Calculated properties

Calculations on Hg2GeSiBi4 (space group I-4, #82) with DFT-LDA (remark: doubtful: it includes the strain energy of another functional's geometry) yield an enthalpy of formation of 0.25 eV atom⁻¹.
With HSE, we obtain for AgGaZn5 (space group P4/mmm, #123) an enthalpy of formation of 0.07 eV atom⁻¹.
Calculations on Zr2Ni2GaSb (space group I-42d, #122) with GAM yield an enthalpy of formation of -0.36 eV atom⁻¹.
With r²SCAN, we obtain for Cd3BeS3Te (space group P3m1, #156) an enthalpy of formation of -0.67 eV atom⁻¹.
Calculations on Sr2LuAsO6 (space group Fm-3m, #225) with AM05 yield an enthalpy of formation of -2.64 eV atom⁻¹.
With BLYP, we obtain for Rh3CuNi4 (space group P4/mmm, #123) (remark: doubtful: it includes the strain energy of another functional's geometry) an enthalpy of formation of 0.09 eV atom⁻¹.
With GGA-PBEsol, we obtain for WMoC (space group P-3m1, #164) an enthalpy of formation of -0.09 eV atom⁻¹.
Calculations on Sr4Mg2Sb3As (space group Cm, #8) with DFT-LDA (remark: doubtful: it includes the strain energy of another functional's geometry) yield an enthalpy of formation of -0.99 eV atom⁻¹.
Calculations on ZrAuCuZn (space group F-43m, #216) with rMS-RPBEl yield an enthalpy of formation of -0.41 eV atom⁻¹.
With WC, we obtain for CsRb3Te4 (space group Pm, #6) (remark: doubtful: it includes the strain energy of another functional's geometry) an enthalpy of formation of -0.81 eV atom⁻¹.
Calculations on KScGeBr3Cl3 (space group P1) with PET-MAD-S 1.6 (machine-learned potential) yield an enthalpy of formation of -1.78 eV atom⁻¹.
With PBEsol+SOC, we obtain for PbPo (space group F-43m, #216) an enthalpy of formation of 0.07 eV atom⁻¹.
Calculations on Ba2Cu2ZnO2Se2 (space group I4/mmm) with r²SCAN yield an enthalpy of formation of -1.58 eV atom⁻¹.
Calculations on MgZn2SSe2 (space group Imm2) with PET-OMat-S+D3(BJ) (machine-learned potential) yield an enthalpy of formation of -0.91 eV atom⁻¹.
With TM, we obtain for Mg2ZnTe3 (space group P-3m1, #164) an enthalpy of formation of -0.59 eV atom⁻¹.
Calculations on Rb2VF4 (space group I4/mmm, #139) with HSE yield an enthalpy of formation of -3.04 eV atom⁻¹.